Computed values

1. B2 AlNi (Pm3̄m, cubic), rhodium atom occupying a nickel lattice site: RPBE (remark: not checked against measurements) relaxation volume 3.5 Å^3, biaxial strain coefficient of the formation energy, (001) plane, tensile strain positive -22 meV/%, strain derivative of the defect formation energy under uniaxial tension along [100] -7 meV/%
2. non-crystalline InGaZnO₄ formed by cooling at 270 kelvin per picosecond, Ga atom (neighbours O at 1.79, 1.89, 1.94, 2.06 and 2.11 Å; nearest metal Ga at 2.97 Å; 2.51 Å from the defect) at interstitial H (charge +1; as a hydroxyl; nearest metals Ga at 2.5 Å, Ga at 2.6 Å, Ga at 2.7 Å, In at 2.8 Å and Zn at 2.8 Å): r2SCAN ΔSCF (remark: not checked against measurements; a learned potential made the glass; without the cell's charged background, about 0.2 eV higher per unit of positive charge) Ga 2p XPS binding energy shift vs. the mean over Ga atoms in the defect-free film 0.32 eV
3. HfRuSi (Ima2), r2SCAN structure, axes c < a < b: DFT (PBEsol) G/A (ballistic) across (001) 0.149 ×10¹⁵ S/m², G/A (ballistic) across (100) 0.414 ×10¹⁵ S/m², G/A (ballistic) across (010) 0.127 ×10¹⁵ S/m², G/A (ballistic) across (110) 0.366 ×10¹⁵ S/m², G/A (ballistic) across (101) 0.309 ×10¹⁵ S/m², G/A (ballistic) across (011) 0.152 ×10¹⁵ S/m²
4. Ru (P6₃/mmc, hexagonal), sodium on a lattice site: optB86b-vdW on r2SCAN geometries (remark: not checked against measurements) heat of solution of Na from bulk sodium 3.16 eV
5. monoclinic HfO₂ (P2₁/c, monoclinic), magnesium atom occupying a hafnium lattice site neighboring the copper interstitial, minimum-energy configuration at every charge state: HSE06 hybrid DFT (remark: the supercell may bias an open shell's anisotropy; not checked against measurements) biaxial strain coefficient of the formation energy, (001) plane, tensile strain positive, charge state q = 0 -79 meV/%, dE_f/dε (uniaxial stress ∥ [100], tensile ε > 0, q = 0) -61 meV/%
6. asymmetric 90.0° tilt grain boundary about [110], (-1 1 0)/(0 0 -1) in bcc Mo: r2SCAN meta-GGA radius of the largest empty sphere, measured to the nearest nucleus 2.15 Å
7. H₂S* on diamond(100)-2×1 with singly H-terminated dimer atoms, intact molecule, surface coverage 0.99 nm^-2: RPA+rSE@PBEsol//r2SCAN+rVV10 (remark: not checked against measurements) E_slab+ads − E_slab − E_ads,free -0.15 eV
8. gas-phase dissociative electron attachment e⁻ + GeMe(OH)3 → Ge(OH)3 + CH3⁻: r2SCAN-D4//ωB97X-D3(BJ) (remark: not checked against measurements) thermochemical onset at 0 K 3.30 eV
9. Si–Si bond rupture in aqueous medium with H₃PO₄ as the etching species (silicon represented by the cluster SiH(SiH₃)(OH)–SiH₃), 3 more waters included explicitly, 1 mol dm⁻³ etchant, proceeds directly with no adduct: LC-ωPBE-D3(BJ)/SMD//B3LYP-D4 (remark: this method missed its lab check) free energy of activation ΔG_act (25 °C, max. rise from reactants or any prior minimum) 120.7 kJ mol⁻¹, per-bond log10 TST rate (rate in s⁻¹) for 1 M etchant at T = 25 °C -8.4
10. RuO4 adsorbed on bare Rh(111), coverage 1.01 per nm², reacted: split into RuO3 (on Rh) and O (on Rh), 1 Ru-O bond opened: vdW-DF2 (remark: the same calculation in r2SCAN+rVV10 missed its lab check; other products may be lower) adsorption energy with surface reaction, referenced to the gas-phase molecule (exothermic negative) -2.96 eV
11. the reaction Al(C2H5)* → Al* + C2H5* on Al/Ir-terminated IrAl(110): RPBE//rev-vdW-DF2 (remark: this method puts whole depositions too far uphill) reaction energy with each species adsorbed separately 1.09 eV
12. CH2CH adsorbed on N-terminated ε-TaN(10-11): optB88-vdW//rev-vdW-DF2 (remark: the same calculation in rev-vdW-DF2 missed its lab check) formation energy relative to CH₄(g) and H₂(g) 0.82 eV
13. monoclinic β-Ga₂O₃ (C2/m) with 8.33% of the Ga atoms replaced by Mo (3.2×10²¹ cm⁻³), charge-neutral periodic doping, site bonded to 6 oxygen atoms, cell fixed to the undoped r2SCAN lattice, no spin-orbit interaction: r2SCAN meta-GGA (remark: not checked against measurements) magnetic moment per impurity atom 3 Bohr magnetons, local magnetic moment of Mo 2.51 Bohr magnetons, magnetic moment μNN on the neighbors of Mo 0.12 Bohr magnetons
14. Si(100)-(2×1):F with one F per dimer atom, etch step (*Si)2(*SiF)SiF + HF(g) → (*Si)(*SiF)SiF2 + *SiH (HF breaking the Si-Si back bond; biaxially strained by +2%), 1.23 nm² supercell: transition-state theory on HSE06-D3(BJ)//r2SCAN+rVV10 with a ωB97M-V cluster correction (remark: r2SCAN+rVV10 missed its lab check on barriers) log10 of the reaction rate per free site in s⁻¹ from the gas phase at 1 Torr and 25 °C -18.2, log10 of the reaction rate per free site in s⁻¹ from the gas phase at 1 Torr and 250 °C -9.2, log10 of the reaction rate per free site in s⁻¹ from the gas phase at 1 Torr and 600 °C -4.2, log10(k/s⁻¹) for barrier crossing from the adsorbed state at 25 °C -14.4, log10(k/s⁻¹) for barrier crossing from the adsorbed state at 250 °C -3.0, log10(k/s⁻¹) for barrier crossing from the adsorbed state at 600 °C 3.0
15. isolated neutral N–I atom pair, zero of energy at infinitely separated atoms, lowest electronic state obtained: scalar-relativistic Hartree-Fock (remark: not checked against measurements) interaction energy ΔE_int at 0.2 Å 6948.5 eV, interaction energy ΔE_int at 0.25 Å 4297.8 eV, interaction energy ΔE_int at 0.3 Å 2833.1 eV, interaction energy ΔE_int at 0.35 Å 1978.3 eV, interaction energy ΔE_int at 0.4 Å 1435.2 eV, interaction energy ΔE_int at 0.45 Å 1058.9 eV
16. wurtzite AlN with 4.17% Y on the cation sublattice, zero stress, single Al₄₆Y₂N₄₈ SQS, monodomain state: DFT (PBEsol) (remark: not checked against measurements) piezoelectric tensor component e33 1.67 C/m², piezoelectric tensor component e31 -0.66 C/m², piezoelectric tensor component e15 -0.37 C/m², thin-film piezoelectric stress constant e31,f (clamped) -1.23 C/m²
17. SiBCN (amorphous, 8 at% H, model formula Si₂₈B₂₄N₅₄C₈H₁₀), reaction Si-N + H2 → Si-H + H-N of one molecule with one Si-N bond, one representative bond of length 1.75 Å between the attacked Si (bound to 4 N) and the departing N (bound to 1 B and 2 Si, at 109° and 129° to the bond): r2SCAN+rVV10 (remark: the glass is a bond-switching model; other bonds change too; this glass's gap and easiest reactions may be those of defects; the attacked bond doesn't fully break) ZPE(products) − ZPE(free reactant molecule) − ZPE(empty glass) 0.37 eV
18. one Bi atom on free-standing graphene with a 21.8° tilt boundary of pentagons and heptagons, at the transition state for passing through: r2SCAN+rVV10 out-of-plane distance from the centre plane of the sheet 0.04 Å, atoms-in-molecules (AIM) charge on Bi 1.41 e, Hirshfeld atomic spin moment, Bi 0.29 Bohr magnetons, total magnetisation 0.98 Bohr magnetons, d_min(Bi–C) 2.06 Å, distortion energy of the sheet 12.81 eV
19. single Mn atom on freestanding pristine monolayer 1H-NbS₂: RPBE on rev-vdW-DF2 geometries (remark: the same calculation in r2SCAN+rVV10 missed its lab check) maximum binding energy over all sites, relative to the free atom (positive = bound) 3.39 eV, saddle-point energy for permeation relative to the free atom -0.14 eV
20. isolated neutral Sc–Bi atom pair, lowest-lying electronic state obtained: scalar-relativistic r2SCAN highest occupied molecular orbital energy at a separation of 0.3 Å -5.12 eV, highest occupied molecular orbital energy at a separation of 0.35 Å -5.31 eV, highest occupied molecular orbital energy at a separation of 0.4 Å -3.70 eV, highest occupied molecular orbital energy at a separation of 0.45 Å -3.82 eV, highest occupied molecular orbital energy at a separation of 0.5 Å -3.85 eV, highest occupied molecular orbital energy at a separation of 0.6 Å -4.05 eV
21. wurtzite GaN with Ge on 6.25% of the cation sites and compensating vacancies on 2.08% of the cation sites, stress-free, one quasi-random Ga44Ge3N48 cell, single domain: DFT-LDA (remark: not checked against measurements) elastic stiffness constant C11 350 GPa, elastic stiffness constant C12 131 GPa, elastic stiffness constant C13 96 GPa, elastic stiffness constant C33 390 GPa, elastic stiffness constant C44 93 GPa
22. gaseous BMe2(PH3), name: dimethyl(phosphine)boron: ωB97X-D3(BJ) Hirshfeld charge of the boron atom -0.01 e, Hirshfeld charge per methyl ligand -0.11 e, Hirshfeld partial charge on the phosphine ligand 0.22 e, net Hirshfeld spin population at the B site 0.42, Hirshfeld spin on each CH₃ ligand 0.08, Hirshfeld spin population on the PH₃ ligand 0.42
23. 4H-SiC (P63mc), B on C's site next to B on Si's site, in its lowest form at each charge: DD-r2SCAN (remark: the pair may not be bound; not checked against measurements) double acceptor level (−1/−2) above Ev 1.98 eV, pressure coefficient of ε(-1/-2) − EV 2 meV/GPa, pressure derivative of the (-1/-2) level depth below the conduction-band minimum 1 meV/GPa
24. S⁻ + MoCl⁺ ion-pair channel of gas-phase MoSCl under electron impact: PBE0-D3(BJ)//ωB97X-D3(BJ) (remark: not checked against measurements) thermochemical onset at 0 K 10.38 eV